Computed values

We ran SevenNet-0 (machine-learned potential) on CoPdSn6 (No. 148) and found that its energy of formation is -0.2 eV per atom.
We ran GGA-PBEsol on Hf2TaRu (No. 123) and found that its energy of formation is -0.3 eV per atom.
We ran TM on Hf3Ni (I4/mmm) (remark: doubtful: it includes the strain energy of another functional's geometry) and found that its energy of formation is 0.1 eV per atom.
We ran GGA-PBEsol on Zr2N2Te (No. 164) and found that its energy of formation is -1.6 eV per atom.